* hexagonal V2STe2 in #187, spin polarization neglected: WC density of states N(E) averaged over approximately E_F ± 0.4 eV 1.034 states/eV per atom
* monoclinic TiHf5N6 in #12: r²SCAN density of states N(E) averaged over approximately E_F ± 0.4 eV 0.322 states/eV per atom
* monoclinic SnRe2WTe8 in #6, at p = 6 GPa: PBE+D3(BJ) density of states N(E) averaged over approximately E_F ± 0.4 eV 0.540 states/eV per atom
* trigonal AlTiNbC in #156: PBE density of states N(E) averaged over approximately E_F ± 0.4 eV 0.365 states/eV per atom
* monoclinic Ti5NbO12 in #12: PBEsol (remark: doubtful: the average over energy may be far from the value at the Fermi level itself, and can even change the other way) density of states N(E) averaged over approximately E_F ± 0.4 eV 0.274 states/eV per atom
* trigonal Ga3B3N5Sb in #156: LDA density of states N(E) averaged over approximately E_F ± 0.4 eV 0.092 states/eV per atom
* trigonal ordered Hf0.2Ti0.8Se2 in #164, uniaxial [1-100] strain of +0.75%: optB88-vdW density of states N(E) averaged over approximately E_F ± 0.4 eV 0.284 states/eV per atom
* Sb in Pm-3m, started as Pm-3m: WC (remark: doubtful) density of states N(E) averaged over approximately E_F ± 0.4 eV 0.496 states/eV per atom
* antiperovskite GaFe3C, moments aligned ferromagnetically: PBE density of states N(E) averaged over approximately E_F ± 0.4 eV 0.901 states/eV per atom, spin polarization around the Fermi energy -27.55 %, maximum atom-resolved spin moment 1.249 μ_B
* monoclinic CrNb3Hf3N7 in #8, under biaxial strain of +0.75% in the (010) plane: PBE density of states N(E) averaged over approximately E_F ± 0.4 eV 0.332 states/eV per atom
* tetragonal Ni11Ge2Te4 in #99, under biaxial strain of +2% in the (001) plane: rVV10 density of states N(E) averaged over approximately E_F ± 0.4 eV 0.757 states/eV per atom, energy difference ΔE with respect to the unstrained lattice 2.488 meV per atom, direction-averaged in-plane stress σ_ip (positive for tension) 0.888 GPa
* hexagonal InB2Sb3 in #187: LDA density of states N(E) averaged over approximately E_F ± 0.4 eV 0.343 states/eV per atom
* tetragonal Mg5Ge3H in #140: PBE+D3(BJ) density of states N(E) averaged over approximately E_F ± 0.4 eV 0.233 states/eV per atom
* orthorhombic GaPtCa in #62, uniaxial [100] strain of -1%: r²SCAN density of states N(E) averaged over approximately E_F ± 0.4 eV 0.504 states/eV per atom, energy difference ΔE with respect to the unstrained lattice 0.464 meV per atom, σ (uniaxial, tension positive) -0.827 GPa
* cubic Pt3La3Sb4 in #220: PBEsol+SOC density of states N(E) averaged over approximately E_F ± 0.4 eV 0.787 states/eV per atom
* tetragonal Pt3Fe in #123, at p = 1.5 GPa: RPBE density of states N(E) averaged over approximately E_F ± 0.4 eV 0.870 states/eV per atom, maximum atom-resolved spin moment 3.357 μ_B [observed: Pt3Fe (Cu3Au type, Pm-3m) at ambient pressure: ordered moment 3.3 μB (for Fe, atomically ordered, neutron diffraction)]